Calculated properties

| Crystal | Symmetry | Theory | Remark | Highest phonon wavenumber at q = 0 (without LO–TO splitting) [1/cm] |
|---|---|---|---|---|
| L12 Fe3Pt | Pm-3m | PBEsol | without LO-TO splitting | 291 |
| Bi2HgInAs2 | Pm, monoclinic | r²SCAN | without LO-TO splitting | 151 |
| Mn3BeO6 | R3, rhombohedral | HSE06 | without LO-TO splitting | 869 |
| SnPb6Te7 | R-3m, rhombohedral | PET-MAD-S 1.6 (machine-learned potential) | without LO-TO splitting | 124 |